Relaxed structures from a DFT study of a Si vacancy near the interface of nitrided SiO2 on the polar faces of 4H-SiC

They can include metastable forms and reference structures, such as a clean host or a free molecule. Learned potentials proposed many of the starting structures, and made any amorphous part.

A periodic cell (C83H3N13O62Si121), relaxed in r2SCAN:
282
Lattice="11.0972 0 0 -0.4268 11.089 0 -0.4669 -0.38 26.8402" pbc="T T T"
C 7.985 0.702 0.545
C 2.026 2.061 0.717
C 3.285 7.284 0.695
C 0.206 7.949 0.68
C 10.129 2.94 0.796
C 6.341 6.515 0.754
N 5.002 1.38 0.922
C 1.214 5.06 0.865
N 8.371 8.788 0.884
N 5.402 9.567 0.864
N 2.447 10.252 0.943
N 10.541 10.973 0.896
N 7.092 3.61 0.968
N 4.19 4.286 0.974
N 9.248 5.826 1.002
Si 9.727 1.137 1.308
Si 6.678 1.905 1.348
Si 5.025 7.853 1.278
Si 1.992 8.552 1.326
Si 10.043 9.29 1.29
Si 7.1 10.009 1.253
Si 1.574 0.326 1.361
Si 3.756 2.591 1.363
Si 0.763 3.334 1.425
Si 8.774 4.138 1.426
Si 5.839 4.779 1.435
Si 2.942 5.515 1.43
Si 8.046 7.078 1.402
Si 4.136 10.76 1.36
Si -0.161 6.252 1.462
C 1.574 0.382 3.248
C 9.678 1.138 3.211
C 6.705 1.861 3.24
C 4.99 7.776 3.196
C 1.989 8.499 3.224
C 10.121 9.242 3.205
C 7.124 10.032 3.182
C 4.138 10.737 3.247
C 3.709 2.596 3.259
C 0.742 3.338 3.291
C 8.826 4.092 3.294
C 5.851 4.833 3.301
C 2.878 5.566 3.296
C -0.124 6.291 3.313
C 7.975 7.061 3.277
Si 8.832 10.491 3.84
Si 6.272 0.145 3.874
Si 3.284 0.874 3.888
Si 0.294 1.609 3.881
Si 8.401 2.358 3.885
Si 5.422 3.095 3.898
Si 2.449 3.833 3.913
Si 10.541 4.565 3.918
Si 7.551 5.333 3.92
Si 4.579 6.067 3.906
Si 1.586 6.789 3.904
Si 9.684 7.542 3.901
Si 6.694 8.302 3.858
Si 3.706 9.009 3.859
Si 0.717 9.741 3.867
C 8.828 10.487 5.747
C 6.27 0.146 5.776
C 3.285 0.881 5.782
C 0.292 1.614 5.771
C 8.403 2.359 5.779
C 5.425 3.103 5.788
C 2.44 3.841 5.796
C 10.539 4.574 5.796
C 7.548 5.332 5.802
C 4.572 6.071 5.795
C 1.579 6.795 5.794
C 9.679 7.542 5.788
C 6.687 8.289 5.769
C 3.705 9.01 5.768
C 0.72 9.741 5.763
Si 1.575 0.377 6.385
Si 9.68 1.119 6.384
Si 6.699 1.868 6.413
Si 3.721 2.608 6.408
Si 0.726 3.342 6.402
Si 8.824 4.092 6.404
Si 5.844 4.834 6.425
Si 2.867 5.57 6.416
Si -0.137 6.308 6.403
Si 7.969 7.057 6.416
Si 4.987 7.792 6.418
Si 2.001 8.518 6.411
Si 10.109 9.265 6.397
Si 7.12 10.007 6.401
Si 4.137 10.737 6.405
C 1.576 0.376 8.262
C 9.677 1.117 8.262
C 6.696 1.875 8.305
C 3.725 2.616 8.287
C 0.724 3.347 8.282
C 8.815 4.1 8.278
C 5.836 4.837 8.319
C 2.866 5.573 8.299
C -0.145 6.314 8.28
C 7.968 7.056 8.313
C 4.982 7.79 8.316
C 1.997 8.52 8.307
C 10.108 9.271 8.287
C 7.117 10.006 8.297
C 4.135 10.738 8.302
Si -0.128 -0.093 8.909
Si 7.976 0.641 8.929
Si 4.986 1.377 8.937
Si 2.024 2.091 8.874
Si 10.082 2.849 8.862
Si 7.118 3.606 8.938
Si 1.151 5.103 8.89
Si 9.254 5.817 8.931
Si 0.279 8.03 8.927
Si 8.404 8.785 8.932
Si 5.412 9.507 8.95
Si 2.424 10.246 8.931
Si 4.132 4.339 8.955
Si 6.26 6.564 8.959
Si 3.275 7.293 8.96
C 2.032 2.08 10.731
C 10.072 2.85 10.714
C -0.122 -0.079 10.804
C 7.976 0.649 10.828
C 4.977 1.379 10.835
C 7.121 3.615 10.836
C 1.149 5.112 10.755
C 9.253 5.817 10.837
C 0.261 8.023 10.824
C 8.409 8.799 10.827
C 2.419 10.241 10.832
C 4.13 4.344 10.872
C 6.259 6.572 10.869
C 3.258 7.291 10.878
C 5.408 9.501 10.858
Si 0.721 3.337 11.152
Si 9.699 1.154 11.426
Si 6.685 1.887 11.442
Si 8.849 4.079 11.44
Si 10.125 9.3 11.442
Si 1.579 0.393 11.457
Si 3.681 2.608 11.463
Si 5.85 4.843 11.496
Si 2.823 5.561 11.502
Si -0.136 6.287 11.481
Si 7.986 7.079 11.453
Si 4.957 7.78 11.526
Si 1.945 8.526 11.458
Si 7.122 10.014 11.46
Si 4.126 10.737 11.461
C 0.73 3.293 12.88
C 9.712 1.184 13.328
C 6.668 1.897 13.311
C 8.022 7.126 13.325
C 1.793 8.648 13.343
C 1.548 0.233 13.416
C 3.637 2.596 13.378
C 8.884 4.065 13.363
C 5.887 4.861 13.415
C 2.789 5.552 13.445
C -0.142 6.243 13.433
C 10.31 9.38 13.353
C 7.152 10.021 13.351
C 4.137 10.723 13.358
C 4.894 7.772 13.476
N 0.702 9.785 13.726
Si 6.266 0.168 13.949
Si 0.347 1.78 13.894
Si 8.39 2.372 13.929
Si 2.187 3.742 13.906
Si -0.389 4.36 13.905
Si 7.672 5.376 13.938
Si 3.291 0.837 14.014
Si 5.399 3.133 13.997
Si 9.759 7.642 13.979
Si 6.682 8.302 13.997
Si 3.555 9.055 13.972
Si 8.879 10.568 13.968
Si 4.519 5.989 14.083
Si 1.502 6.79 14.103
C 0.718 3.268 15.201
O 7.982 5.534 15.541
H 6.723 8.295 15.479
O 3.621 0.96 15.636
O 8.375 2.205 15.569
O 3.22 9.088 15.58
O 8.578 10.763 15.594
N 6.303 0.409 15.693
O 4.512 5.678 15.721
N 9.682 7.813 15.703
N 5.354 3.101 15.754
N 1.552 6.796 15.891
Si 7.929 0.761 16.197
Si 5.047 1.456 16.29
H 0.695 3.241 16.29
Si 9.036 6.375 16.445
Si 1.986 8.435 16.424
Si 5.005 4.494 16.743
O 10.331 5.379 16.718
Si -0.36 8.701 16.811
Si 0.594 6.147 17.233
O 6.144 5.173 17.689
O 8.211 6.847 17.729
O 7.922 0.869 17.778
O 10.007 9.729 17.826
O 4.918 1.504 17.908
O 3.929 3.92 17.858
O -0.052 7.499 17.896
O 2.667 8.256 17.878
Si 6.887 6.354 18.506
O 1.195 5.535 18.636
O 5.926 7.647 18.711
Si 4.016 2.569 18.765
O 0.253 0.722 18.983
O 2.547 1.941 18.988
Si 7.633 0.33 19.265
O 2.008 10.346 19.276
O 6.003 10.326 19.303
Si 10.057 10.459 19.26
Si 2.479 8.792 19.38
Si 1.753 0.701 19.606
O 8.555 10.685 19.722
Si 5.53 8.826 19.753
O 7.471 5.783 19.896
Si 0.706 6.31 20.032
O 10.168 6.15 20.136
O 1.451 7.775 20.127
O 3.944 8.8 20.055
O 7.466 1.656 20.169
O 4.654 2.785 20.223
O -0.36 9.791 20.612
Si 8.816 5.475 20.742
O 8.934 3.848 20.855
O 6.263 8.451 21.136
O 1.559 0.77 21.227
Si 7.939 2.666 21.353
O 1.219 5.594 21.401
Si 5.139 2.592 21.749
O 6.567 3.345 21.906
Si 0.255 10.636 21.875
O 5.434 1.046 22.156
O 8.566 6.093 22.206
O 7.659 10.403 22.168
O 8.673 1.822 22.528
Si 6.649 9.194 22.5
O 10.574 0.072 22.793
O 3.995 3.107 22.753
O 1.26 9.831 22.859
Si 9.01 0.316 23.024
Si 1.306 5.756 23.001
O 5.354 9.794 23.252
O 2.353 6.906 23.445
O 7.363 8.135 23.442
Si 5.294 0.211 23.536
Si 7.737 6.578 23.482
O 1.843 4.357 23.579
O 6.401 5.681 23.661
O -0.091 6.111 23.725
O 3.734 0.177 23.88
Si 3.2 3.64 24.047
Si 2.051 10.319 24.195
O 8.643 -0.005 24.586
O 4.597 7.294 24.692
O 6.152 0.856 24.772
O 4.219 4.652 24.791
Si 5.308 5.841 24.83
O 8.641 6.503 24.8
Si 3 7.494 24.796
O 2.59 9.027 24.977
O 1.52 0.111 25.146
O 2.667 2.503 25.067
Si 10.135 6.037 25.087
O -0.046 2.142 25.207
O 8.277 2.358 25.344
Si 7.61 0.856 25.513
O 9.999 4.456 25.46
Si 1.432 1.639 25.683
Si 9.743 2.9 25.817
O 2.536 6.663 26.121
O -0.287 7.141 26.109
O 6.143 5.857 26.207
H 0.797 4.686 26.615

A periodic cell (C83H3N13O62Si121), relaxed in r2SCAN:
282
Lattice="11.0972 0 0 -0.4268 11.089 0 -0.4669 -0.38 26.8402" pbc="T T T"
C 7.981 0.673 0.549
C 2.022 2.032 0.71
C 3.276 7.264 0.705
C 0.197 7.917 0.689
C 10.123 2.914 0.802
C 6.334 6.486 0.76
N 4.997 1.346 0.933
C 1.206 5.028 0.868
N 8.366 8.753 0.896
N 5.397 9.536 0.876
N 2.44 10.218 0.946
N 10.535 10.94 0.902
N 7.086 3.575 0.98
N 4.185 4.252 0.979
N 9.238 5.791 1.016
Si 9.722 1.106 1.314
Si 5.019 7.823 1.288
Si 1.983 8.521 1.344
Si 10.037 9.257 1.303
Si 7.096 9.976 1.262
Si 1.569 0.295 1.362
Si 6.673 1.87 1.36
Si 3.749 2.557 1.371
Si 0.757 3.301 1.432
Si 8.767 4.103 1.442
Si 5.833 4.745 1.442
Si 2.936 5.484 1.43
Si 8.039 7.043 1.415
Si 4.13 10.727 1.371
Si -0.169 6.217 1.47
C 9.675 1.099 3.221
C 4.984 7.738 3.205
C 1.981 8.464 3.239
C 10.116 9.204 3.218
C 7.12 9.995 3.194
C 1.568 0.345 3.255
C 6.702 1.821 3.253
C 3.702 2.556 3.269
C 0.738 3.297 3.3
C 8.822 4.05 3.309
C 5.846 4.793 3.31
C 2.873 5.529 3.3
C -0.128 6.251 3.322
C 7.97 7.021 3.289
C 4.131 10.7 3.259
Si 6.266 0.105 3.887
Si 3.274 0.834 3.905
Si 0.29 1.568 3.896
Si 8.4 2.314 3.903
Si 5.416 3.052 3.909
Si 2.444 3.794 3.924
Si 10.539 4.523 3.93
Si 7.547 5.29 3.931
Si 4.573 6.027 3.913
Si 1.582 6.751 3.914
Si 9.681 7.502 3.913
Si 6.689 8.262 3.868
Si 3.701 8.972 3.87
Si 0.711 9.705 3.882
Si 8.828 10.452 3.855
C 6.264 0.1 5.788
C 3.273 0.833 5.804
C 0.289 1.564 5.792
C 8.406 2.304 5.801
C 5.419 3.05 5.8
C 2.437 3.796 5.81
C 10.541 4.524 5.81
C 7.548 5.279 5.812
C 4.57 6.025 5.802
C 1.579 6.752 5.804
C 9.679 7.495 5.799
C 6.684 8.243 5.778
C 3.702 8.967 5.777
C 0.715 9.697 5.782
C 8.826 10.439 5.765
Si 1.562 0.326 6.421
Si 9.684 1.062 6.419
Si 6.697 1.818 6.429
Si 3.712 2.559 6.427
Si 0.726 3.29 6.423
Si 8.826 4.038 6.418
Si 5.84 4.781 6.428
Si 2.866 5.526 6.427
Si -0.136 6.26 6.414
Si 7.968 7.007 6.42
Si 4.981 7.747 6.425
Si 2 8.476 6.423
Si 10.107 9.216 6.42
Si 7.117 9.961 6.412
Si 4.13 10.691 6.422
C 1.558 0.312 8.313
C 9.688 1.046 8.311
C 6.698 1.821 8.321
C 3.713 2.559 8.311
C 0.727 3.282 8.306
C 8.822 4.038 8.292
C 5.832 4.775 8.315
C 2.866 5.525 8.31
C -0.138 6.256 8.287
C 7.966 6.997 8.31
C 4.976 7.743 8.32
C 1.999 8.477 8.317
C 10.107 9.204 8.315
C 7.115 9.958 8.305
C 4.13 10.691 8.321
Si 2.017 2.021 8.921
Si 10.087 2.784 8.895
Si 7.122 3.553 8.945
Si 1.154 5.039 8.9
Si 9.26 5.76 8.931
Si 6.252 6.502 8.938
Si 0.292 7.97 8.942
Si 8.393 8.728 8.937
Si 7.978 0.587 8.958
Si 4.988 1.331 8.953
Si 4.128 4.285 8.962
Si 3.267 7.249 8.972
Si 5.414 9.461 8.957
Si 2.422 10.197 8.963
Si -0.563 10.901 8.999
C 10.083 2.772 10.75
C 4.986 1.343 10.85
C 2.022 1.989 10.794
C 7.13 3.567 10.841
C 1.161 5.032 10.761
C 9.265 5.763 10.828
C 6.238 6.499 10.823
C 0.302 7.943 10.829
C 8.368 8.725 10.811
C 7.983 0.598 10.862
C 4.125 4.29 10.874
C 3.25 7.256 10.897
C 5.41 9.461 10.863
C 2.426 10.202 10.871
C -0.569 10.854 10.967
Si 0.726 3.269 11.193
Si 8.863 4.029 11.445
Si 7.947 7.003 11.402
Si 9.705 1.077 11.501
Si 6.696 1.847 11.461
Si 3.683 2.56 11.487
Si 5.847 4.788 11.486
Si 2.826 5.514 11.503
Si -0.108 6.217 11.473
Si 4.972 7.726 11.486
Si 1.952 8.51 11.51
Si 7.123 9.967 11.485
Si 4.141 10.709 11.472
Si 1.568 0.297 11.567
Si 10.063 9.04 11.572
C 0.744 3.26 12.923
C 7.966 7.061 13.247
C 6.687 1.887 13.33
C 9.728 1.171 13.403
C 3.667 2.597 13.403
C 8.902 4.056 13.361
C 5.895 4.832 13.404
C 2.801 5.535 13.436
C -0.117 6.232 13.412
C 4.95 7.722 13.392
C 1.852 8.665 13.444
C 7.131 10.001 13.386
C 4.156 10.727 13.366
C 1.606 0.217 13.608
Si 9.707 7.685 13.661
Si 2.203 3.742 13.929
Si -0.374 4.362 13.919
Si 7.672 5.359 13.908
Si 3.71 9.014 13.918
Si 6.27 0.173 13.984
Si 0.367 1.783 13.988
Si 8.402 2.38 13.951
Si 5.415 3.132 14.011
Si 6.694 8.255 13.964
Si 3.34 0.865 14.056
Si 4.537 5.975 14.05
Si 1.533 6.796 14.086
Si 8.833 10.578 14.1
C 1.069 9.852 14.176
C 0.727 3.304 15.246
N 9.609 8.005 15.421
H 6.703 8.198 15.444
O 8.004 5.59 15.498
O 3.624 8.929 15.542
O 8.34 2.296 15.592
N 0.934 9.572 15.606
N 6.258 0.469 15.725
O 3.611 0.976 15.68
O 4.534 5.724 15.693
O 8.448 10.842 15.7
N 5.345 3.144 15.775
N 1.683 6.875 15.845
Si 2.235 8.501 16.244
Si 7.848 0.885 16.253
Si 5.017 1.513 16.332
H 0.709 3.313 16.336
Si 9.026 6.575 16.279
Si -0.505 9.005 16.468
O 10.355 5.661 16.633
Si 5.046 4.57 16.735
Si 0.612 6.428 17.135
O 6.21 5.296 17.615
O 8.229 7.065 17.583
O 0.073 7.913 17.554
O 9.987 9.971 17.626
O 7.808 1.077 17.823
O 2.61 8.575 17.79
O 4.869 1.578 17.947
O 4.002 4.045 17.9
Si 6.948 6.5 18.401
O 1.14 5.831 18.564
O 5.968 7.769 18.657
Si 4.045 2.696 18.811
O 0.299 0.86 18.884
O 2.547 2.157 19.08
Si 10.08 10.602 19.112
Si 7.631 0.451 19.291
Si 2.481 8.991 19.332
O 6.019 10.429 19.343
O 2.093 10.564 19.355
Si 1.747 0.883 19.62
O 8.587 10.806 19.625
Si 5.545 8.913 19.725
O 7.552 5.904 19.771
Si 0.708 6.5 20.015
O 3.953 8.869 19.975
O 10.175 6.331 20.114
O 1.438 7.967 20.055
O 7.504 1.754 20.23
O 4.735 2.889 20.249
O -0.344 9.913 20.469
Si 8.834 5.604 20.702
O 8.961 3.976 20.864
O 6.245 8.497 21.117
O 1.442 0.929 21.225
Si 7.997 2.774 21.391
O 1.234 5.757 21.36
Si 5.201 2.664 21.777
Si 0.223 10.703 21.796
O 6.622 3.427 21.971
O 7.597 10.505 22.116
O 5.487 1.113 22.165
O 8.522 6.216 22.153
O 8.753 1.902 22.537
Si 6.629 9.263 22.473
O 10.531 0.012 22.758
O 4.04 3.143 22.777
O 1.271 9.908 22.752
Si 8.992 0.361 22.998
Si 1.311 5.809 22.974
O 5.323 9.835 23.227
O 7.371 8.232 23.431
Si 5.286 0.258 23.525
O 1.855 4.383 23.475
Si 7.719 6.666 23.459
O 2.355 6.939 23.459
O 6.372 5.782 23.647
O -0.093 6.109 23.712
O 3.718 0.242 23.825
Si 3.192 3.687 24.03
Si 2.036 10.372 24.116
O 8.615 0.016 24.553
O 4.585 7.355 24.748
O 6.128 0.863 24.793
O 4.184 4.723 24.782
Si 5.294 5.896 24.836
O 8.639 6.535 24.761
Si 2.985 7.548 24.809
O 2.566 9.085 24.915
O 1.506 0.149 25.082
O 2.632 2.567 25.06
Si 10.121 6.04 25.073
O -0.062 2.16 25.207
O 8.257 2.357 25.36
Si 7.594 0.852 25.516
O 9.962 4.463 25.455
Si 1.422 1.658 25.668
Si 9.723 2.903 25.824
O 2.497 6.72 26.126
O -0.305 7.124 26.114
O 6.139 5.85 26.207
H 0.78 4.654 26.618

A periodic cell (C83H3N13O62Si121, charge -1, net moment 1 μB), relaxed in r2SCAN:
282
Lattice="11.0972 0 0 -0.4268 11.089 0 -0.4669 -0.38 26.8402" pbc="T T T"
C 7.99 0.701 0.545
C 2.031 2.062 0.71
C 3.293 7.295 0.704
C 0.213 7.948 0.695
C 10.131 2.943 0.799
C 6.344 6.515 0.766
N 5.011 1.376 0.929
C 1.219 5.06 0.865
N 8.382 8.784 0.895
N 5.413 9.564 0.874
N 2.456 10.248 0.945
N 10.549 10.969 0.901
N 7.101 3.607 0.979
N 4.2 4.284 0.976
N 9.255 5.823 1.014
Si 9.733 1.134 1.313
Si 5.034 7.852 1.296
Si 2 8.551 1.347
Si 10.052 9.287 1.309
Si 7.111 10.005 1.266
Si 1.583 0.324 1.365
Si 6.687 1.9 1.361
Si 3.764 2.588 1.369
Si 0.767 3.334 1.431
Si 8.782 4.135 1.446
Si 5.848 4.775 1.447
Si 2.95 5.515 1.431
Si 8.055 7.074 1.417
Si 4.146 10.756 1.372
Si -0.153 6.249 1.476
C 9.691 1.129 3.217
C 6.719 1.851 3.248
C 5.003 7.768 3.208
C 2 8.494 3.239
C 10.135 9.235 3.219
C 7.139 10.024 3.193
C 1.585 0.375 3.253
C 3.72 2.587 3.261
C 0.752 3.332 3.295
C 8.84 4.085 3.309
C 5.864 4.823 3.31
C 2.89 5.561 3.297
C -0.11 6.284 3.325
C 7.99 7.053 3.289
C 4.151 10.728 3.256
Si 6.287 0.134 3.889
Si 3.295 0.865 3.9
Si 0.308 1.602 3.893
Si 8.416 2.348 3.901
Si 5.434 3.083 3.909
Si 2.461 3.824 3.921
Si 10.557 4.56 3.939
Si 7.565 5.324 3.936
Si 4.591 6.057 3.917
Si 1.6 6.782 3.922
Si 9.701 7.534 3.922
Si 6.709 8.292 3.874
Si 3.719 9.001 3.877
Si 0.731 9.735 3.887
Si 8.849 10.481 3.86
C 6.291 0.128 5.786
C 3.301 0.864 5.789
C 0.309 1.602 5.78
C 8.425 2.344 5.789
C 5.441 3.082 5.793
C 2.457 3.825 5.8
C 10.562 4.567 5.817
C 7.568 5.317 5.813
C 4.59 6.052 5.799
C 1.601 6.783 5.809
C 9.704 7.529 5.807
C 6.708 8.273 5.778
C 3.723 8.994 5.779
C 0.74 9.727 5.781
C 8.853 10.469 5.767
Si 1.59 0.364 6.406
Si 9.702 1.102 6.407
Si 6.72 1.85 6.424
Si 3.734 2.589 6.421
Si 0.747 3.327 6.424
Si 8.846 4.078 6.422
Si 5.861 4.812 6.432
Si 2.886 5.551 6.43
Si -0.11 6.303 6.442
Si 7.994 7.043 6.435
Si 5.006 7.773 6.429
Si 2.021 8.504 6.44
Si 10.137 9.246 6.438
Si 7.144 9.987 6.421
Si 4.154 10.719 6.421
C 1.591 0.355 8.275
C 9.701 1.094 8.282
C 6.722 1.852 8.306
C 3.738 2.588 8.294
C 0.748 3.324 8.302
C 8.844 4.083 8.289
C 5.858 4.805 8.314
C 2.889 5.544 8.302
C -0.107 6.311 8.323
C 8.002 7.037 8.323
C 5.009 7.761 8.313
C 2.031 8.502 8.331
C 10.149 9.243 8.335
C 7.148 9.979 8.311
C 4.157 10.716 8.307
Si 7.997 0.616 8.945
Si 5.01 1.358 8.94
Si 2.041 2.058 8.91
Si 10.105 2.827 8.883
Si 7.146 3.581 8.946
Si 1.179 5.08 8.921
Si -0.103 -0.116 8.95
Si 4.153 4.307 8.964
Si 9.29 5.8 8.956
Si 6.292 6.529 8.951
Si 3.303 7.259 8.974
Si 0.344 8.023 9.027
Si 8.44 8.762 8.97
Si 5.435 9.479 8.954
Si 2.442 10.233 8.962
C 10.091 2.821 10.728
C -0.107 -0.106 10.847
C 7.992 0.617 10.839
C 5.011 1.365 10.818
C 2.038 2.036 10.776
C 7.154 3.582 10.835
C 1.176 5.081 10.781
C 9.301 5.797 10.848
C 6.307 6.514 10.832
C 5.426 9.463 10.845
C 2.439 10.248 10.835
C 4.154 4.288 10.869
C 3.32 7.212 10.857
C 8.454 8.769 10.869
C 0.38 8.032 10.975
Si 0.736 3.309 11.185
Si 6.704 1.859 11.45
Si 8.009 7.032 11.449
Si 4.149 10.735 11.447
Si 1.582 0.34 11.534
Si 9.709 1.13 11.453
Si 3.7 2.556 11.484
Si 8.878 4.058 11.452
Si 5.871 4.796 11.486
Si 2.86 5.503 11.518
Si -0.09 6.275 11.537
Si 5.008 7.709 11.481
Si 10.178 9.281 11.534
Si 7.127 9.979 11.47
Si 2.189 8.522 11.652
C 0.716 3.275 12.909
C 9.693 1.16 13.348
C 6.668 1.862 13.318
C 7.999 7.058 13.306
C 4.142 10.721 13.311
C 3.635 2.506 13.394
C 8.888 4.033 13.366
C 5.889 4.792 13.398
C 4.953 7.665 13.379
C 7.09 9.987 13.356
C 2.83 5.397 13.45
C -0.149 6.204 13.47
C 10.195 9.388 13.462
C 1.464 0.229 13.616
Si 3.559 8.934 13.557
Si 0.32 1.796 13.947
Si 8.378 2.352 13.924
Si 2.2 3.67 13.919
Si -0.385 4.356 13.928
Si 7.65 5.315 13.923
Si 6.221 0.137 13.951
Si 3.276 0.758 14.05
Si 5.384 3.079 13.992
Si 4.532 5.931 14.048
Si 1.586 6.715 14.033
Si 9.702 7.591 13.956
Si 6.657 8.24 13.971
Si 8.777 10.55 13.959
C 0.339 9.995 14.177
O 3.157 9.032 15.14
C 0.702 3.268 15.23
O 7.906 5.429 15.548
H 6.652 8.232 15.453
O 8.36 2.195 15.568
N 0.506 9.539 15.582
O 8.529 10.739 15.6
N 6.275 0.396 15.708
O 3.61 0.906 15.67
O 4.564 5.685 15.704
N 9.398 7.784 15.651
N 5.333 3.081 15.762
N 1.587 6.832 15.836
Si 1.927 8.545 16.04
Si 7.893 0.761 16.193
Si 5.019 1.44 16.307
H 0.681 3.252 16.32
Si 8.947 6.316 16.41
Si 10.34 8.855 16.608
Si 5.004 4.492 16.728
O 10.334 5.481 16.683
Si 0.571 6.333 17.13
O 0.009 7.802 17.612
O 2.446 8.787 17.56
O 6.12 5.153 17.73
O 7.911 0.902 17.774
O 3.907 3.955 17.844
O 8.24 6.735 17.774
O 9.667 9.724 17.816
O 4.86 1.517 17.931
Si 6.88 6.333 18.521
O 1.102 5.732 18.569
O 6.007 7.689 18.662
O 0.282 0.657 18.777
Si 3.976 2.616 18.762
O 2.472 2.077 19.007
Si 2.426 8.967 19.152
Si 9.99 10.498 19.189
Si 7.621 0.42 19.272
O 6.049 10.355 19.308
O 2.104 10.526 19.436
Si 1.688 0.805 19.573
O 3.916 8.771 19.73
Si 5.513 8.854 19.666
O 9.015 -0.16 19.813
O 1.424 7.927 19.919
O 7.417 5.822 19.956
Si 0.664 6.474 19.972
O 7.382 1.769 20.129
O 10.123 6.28 20.112
O 4.624 2.823 20.225
O -0.39 9.822 20.523
Si 8.805 5.543 20.742
O 8.938 3.911 20.851
O 6.069 8.477 21.135
O 1.314 0.923 21.165
Si 7.921 2.731 21.327
O 1.196 5.806 21.359
Si 5.14 2.634 21.738
Si 0.172 10.685 21.802
O 6.557 3.409 21.907
O 7.528 10.428 22.123
O 5.455 1.093 22.16
O 8.575 6.129 22.224
O 8.649 1.832 22.47
Si 6.531 9.215 22.479
O 10.473 -0.017 22.763
O 4.004 3.131 22.761
O 1.253 9.945 22.766
Si 8.924 0.312 22.968
Si 1.294 5.84 22.966
O 5.278 9.831 23.288
O 7.296 8.162 23.391
Si 5.264 0.271 23.542
O 1.842 4.409 23.456
Si 7.719 6.62 23.48
O 2.349 6.961 23.452
O 6.393 5.709 23.677
O -0.094 6.142 23.731
O 3.696 0.279 23.845
Si 3.17 3.696 24.011
Si 2.024 10.393 24.127
O 8.569 0.006 24.538
O 4.595 7.345 24.701
O 6.112 0.898 24.795
O 4.168 4.72 24.771
Si 5.288 5.881 24.835
O 8.637 6.581 24.793
Si 2.998 7.564 24.794
O 2.581 9.103 24.904
O 2.612 2.584 25.048
O 1.494 0.158 25.104
Si 10.119 6.069 25.088
O -0.064 2.179 25.206
O 8.267 2.365 25.345
O 9.955 4.485 25.449
Si 7.585 0.869 25.511
Si 1.415 1.675 25.674
Si 9.723 2.924 25.822
O 2.526 6.746 26.122
O -0.289 7.149 26.122
O 6.122 5.864 26.212
H 0.791 4.69 26.614
